AgCu9 in P4/mmm, tetragonal, (110) slab, 7.3 Å film by PET-OMAD-S (machine-learned potential) -> E_surf 1.69 J/m²
V2Mo3Cr4 in P-3m1, (10-10) surface, 7.3 Å film by HSE06 -> WF 4.10 eV
Ta2CN in Cmc2_1, orthorhombic by r2SCAN -> lattice parameter along the a axis 5.735 angstrom, cell length b 5.976 angstrom, lattice parameter c 5.181 angstrom
Sr2PtNi3Ge4 in P-4m2, tetragonal, neutral V_Ge center (site 1 of 3), 30-atom cell by HSE12 -> density of states N(E) averaged over approximately E_F ± 0.4 eV 0.425 states/eV per atom